According to r²SCAN+rVV10, orthorhombic dicalcium silicide (no spin) has a density of 2.20 g/cm³ and a cohesive energy of 3.64 eV/atom. In experiments on Ca2Si (Pnma), the density is 2.12 g/cm³ (X-ray density).